DFT results

We ran ωB97M-V/SMD//B3LYP-D4 with no outer waters on aqueous [Ce(C6H4O2)2(C6H5O2)(OH)]³⁻ (roughly octahedral, doublet, ligand bound by 5 phenolic O, protonated at phenolic O; ligand, in any protonation state: catecholate) and found that its lowest Wiberg bond order from Ce to the ligand's phenolic O is 0.41, its highest Wiberg bond order from Ce to the ligand's phenolic O is 0.49 and its Wiberg bond order of the Ce–hydroxide bond is 0.71.